derived from Boltzmann transport at a constant relaxation time (r2SCAN's bands fitted to HSE06's, with spin-orbit coupling), and from Boltzmann transport with scattering in proportion to the density of states (r2SCAN's bands fitted to HSE06's, with spin-orbit coupling) predicts that the strontium tin antimonide SrSnSb2 [I-42d, no. 122] (temperature: 300, bands: hse06) has an intrinsic (undoped) Seebeck coefficient S at 300 K (consensus of both models) of 131 μV K⁻¹.